Simulation summary

DFT-r2SCAN predicts that an O atom (bonded to 2 Ga and 1 Zn; 3.35 Å from the defect) at an O vacancy (charge +2; the missing O was bonded to 2 Ga and 1 Zn; nearest metals Ga at 1.9 Å, Ga at 2.1 Å, Zn at 2.5 Å, Ga at 3.4 Å and Ga at 3.5 Å) in amorphous Ga-Zn-O with Ga:Zn = 2:1 (remark: such values missed their lab check; a learned potential made the glass) has a C_Q (e²qQ/h) of ¹⁷O of 6.09 MHz and a ηQ of 0.29. DFT-r2SCAN predicts that an O atom (neighbours Zn at 1.95 Å (which has 4 O), In at 2.11 Å (5 O), In at 2.15 Å (5 O); 2.57 Å from the defect) at interstitial H (charge -1; as H on metal; nearest metals In at 1.8 Å, In at 2.3 Å, In at 2.7 Å, In at 3.0 Å and Ga at 3.2 Å) in non-crystalline In–Ga–Zn oxide with [In]:[Ga]:[Zn] = 3:1:1 (remark: such values missed their lab check; a learned potential made the glass; usually not the lowest form at this charge) has a C_Q (e²qQ/h) of ¹⁷O of 4.23 MHz and a ηQ of 0.85. HSE06 on r2SCAN geometries gives an O atom (bonded to 4 In; 2.84 Å from the defect) at interstitial H (charge -1; as a hydroxyl; nearest metals In at 2.6 Å, In at 2.6 Å, In at 2.8 Å, In at 2.9 Å and Zn at 2.9 Å) in non-crystalline In–Ga–Zn oxide with [In]:[Ga]:[Zn] = 10:1:1 (remark: such values missed their lab check; a learned potential made the glass; metals trap two of the electrons, and in HSE06 such forms are almost never as stable as charge +1; includes a lasting rearrangement of the glass) a C_Q (e²qQ/h) of ¹⁷O of 2.19 MHz. HSE06 on r2SCAN geometries gives an O atom (bonded to 3 In and 1 Zn; 3.17 Å from the defect) at an O vacancy (charge +2; the missing O was bonded to 2 In and 1 Ga; nearest metals Ga at 2.1 Å, In at 2.4 Å, In at 2.4 Å, In at 3.5 Å and Ga at 3.7 Å) in non-crystalline In–Ga–Zn oxide with [In]:[Ga]:[Zn] = 3:2:1 (remark: such values missed their lab check; a learned potential made the glass) a C_Q (e²qQ/h) of ¹⁷O of -3.72 MHz. LAK on r2SCAN geometries predicts that an O atom (bonded to 1 In and 2 Ga at 1.88 to 2.17 Å) in non-crystalline In–Ga–Zn oxide with [In]:[Ga]:[Zn] = 2:1:3 (pristine structure from quench run 6) (remark: such values missed their lab check; a learned potential made the glass) has a C_Q (e²qQ/h) of ¹⁷O of 4.53 MHz. DFT-r2SCAN gives an O atom (bonded to 2 Ga and 1 Zn; 3.85 Å from the defect) at interstitial H (charge -1; as H on metal; nearest metals Zn at 1.6 Å, Zn at 1.7 Å, Zn at 2.0 Å, Zn at 2.7 Å and Zn at 3.4 Å) in amorphous Ga-Zn-O with Ga:Zn = 1:2 (remark: such values missed their lab check; a learned potential made the glass; usually not the lowest form at this charge) a C_Q (e²qQ/h) of ¹⁷O of 5.77 MHz and a ηQ of 0.47. HSE06 on r2SCAN geometries predicts that an O atom (bonded to 2 Ga and 1 Zn; 3.78 Å from the defect) at interstitial H (charge +1; as a hydroxyl; nearest metals Zn at 2.3 Å, Zn at 2.4 Å, Zn at 2.4 Å, Zn at 2.6 Å and Ga at 3.6 Å) in amorphous Ga-Zn-O with Ga:Zn = 1:1 (remark: such values missed their lab check; a learned potential made the glass) has a C_Q (e²qQ/h) of ¹⁷O of -5.79 MHz. DFT-r2SCAN gives an O atom (bonded to 1 Ga and 2 Zn; 3.05 Å from the defect) at interstitial H (charge +1; as a hydroxyl; nearest metals Zn at 2.4 Å, Zn at 2.4 Å, Zn at 2.5 Å, Ga at 2.6 Å and Zn at 2.6 Å) in amorphous In-Ga-Zn oxide (In:Ga:Zn = 1:3:6) (remark: such values missed their lab check; a learned potential made the glass) a C_Q (e²qQ/h) of ¹⁷O of 5.57 MHz and a ηQ of 0.45.